Computed values

[r²SCAN] Nb3Sn on CdS(10-10): interface energy = 0.54 J/m²
[r²SCAN] Au2Pb/GaN (000-1) interface: interface energy = 1.17 J/m²
[r²SCAN] ZrSi2/Si (100) interface, with Li segregation: interface energy = 0.85 J/m²
[r²SCAN] Sc5Si3/Si (100) interface: interface energy = 0.86 J/m²
[r²SCAN] V3Sb/InAlP2 (001) interface: interface energy = 0.25 J/m²
[r²SCAN] ZrSi/Si (111) interface, with Se segregation: interface energy = 0.65 J/m²
[r²SCAN] Ta2AlC on Ge(110): interface energy = 0.54 J/m²
[r²SCAN] ScGa/3C-SiC (100) interface: interface energy = 1.71 J/m²
[r²SCAN] Ti3Rh5/Ga2AsSb (001) interface: interface energy = 0.64 J/m²
[r²SCAN] Pt3Zn/4H-SiC (000-1) interface: interface energy = -0.65 J/m²
[r²SCAN] YS/GaN (0001) interface: interface energy = 0.75 J/m²
[r²SCAN] La3In/3C-SiC (100) interface: interface energy = 1.19 J/m²
[r²SCAN] IrSi on c-BN(110): interface energy = 4.11 J/m²
[r²SCAN] YGa6 on AlN(10-10): interface energy = 1.57 J/m²
[r²SCAN] Y2In on AlGaAs2(110): interface energy = -1.42 J/m²
[r²SCAN] Sc5Sn3 on 4H-SiC(000-1): interface energy = 1.21 J/m²
[r²SCAN] TiPdGe/AlN (0001) interface: interface energy = 1.91 J/m²
[r²SCAN] PtGe2/AlGaN2 (000-1) interface: interface energy = 1.64 J/m²
[r²SCAN] ScPd/O-terminated diamond (100) interface: interface energy = -6.23 J/m²
[r²SCAN] Y5Si3 on Si(111), with segregated Al: interface energy = 0.16 J/m²
[r²SCAN] Ta2Si/Si (100) interface, with Pd segregation: interface energy = 1.15 J/m²
[r²SCAN] BaSi/Si (111) interface, with Be segregation: interface energy = 0.58 J/m²
[r²SCAN] HfPt3/ZnO (0001) interface: interface energy = 0.87 J/m²
[r²SCAN] YGa/H-terminated diamond (111) interface: interface energy = -0.16 J/m²